alpha-CsCl, at 4.5 GPa by PBEsol → length of lattice vector a 3.862 Å, density ρ 4.855 g/cc, mean distance to the closest neighbouring atom 3.344 Å, shortest Cl–X distance (X in the first shell) 3.344 Å, longest Cl–X distance (X = first-shell neighbor) 3.344 Å, (V − V0)/V0 -14.66 %; vs lab value: CsCl (CsCl structure, Pm-3m) at ambient pressure: density = 3.99 g/cm³ (295 K); CsCl (CsCl type, Pm-3m) at ambient pressure: a = 4.11 Å